Simulation summary

otherwise clean mixed-dimer InP(001)-(2×4) surface, reaction Cl* → Cl(g) (desorption of a radical) at a surface In atom, next to an unterminated P atom, 2.77 nm² supercell / r²SCAN+rVV10 / length of the In-Cl bond before it breaks: 2.39 Å